Compound & Space group & Case & Functional & Result & measured \\
\hline
(100) ordered Si$_{0.5}$Ge$_{0.5}$O$_{2}$ surface & Cmmm & film thickness 9.2 Å & DFT (PBE) & electron affinity 5.58 eV & - \\
(11$\bar{2}$0) ordered Ga$_{0.2}$Al$_{0.8}$As$_{0.8}$Sb$_{0.2}$ surface & R3m & film thickness 8.3 Å & DFT (PBE) & ionization potential 5.11 eV & - \\
PbGe & F-43m & - & DFT (PBE) & lattice constant a 6.429 Å; density 6.995 g/cm³; mean distance to the nearest neighbour 2.784 Å; shortest distance between two atoms 2.784 Å & - \\
MgC4H4O4 & C2 & neutral H interstitial, 26-atom cell & DFT (PBEsol) & net spin moment of the cell 1 μB; largest spin moment on one atom 0.338 μB & - \\
monoclinic ZrO2 & P21/c & (001) surface, 10.4 Å film & MACE-MPA-0 (machine-learned potential) & surface energy 1.10 J/m² & ZrO2 (monoclinic, P21/c): mean surface energy 2.9 J/m² (surface enthalpy, hydrated surface, averaged over facets, calorimetry on nanoparticles) \\
Zn2SiO4 & I-42d & (110) surface, 12.4 Å film & DFT (PBEsol) & electron affinity 5.52 eV & - \\
CoIr$_{2}$ & C2/c & - & DFT (PBEsol) & lattice constant a 4.549 Å; lattice constant b 7.836 Å; lattice constant c 4.584 Å; density 19.17 g/cm³; mean distance to the nearest neighbour 2.577 Å; β of the conventional cell 109.9 ° & - \\
(100) Y$_{2}$Sc$_{3}$N$_{5}$ surface & C2/m & film thickness 19.1 Å & DFT (PBE) & electron affinity 3.01 eV & - \\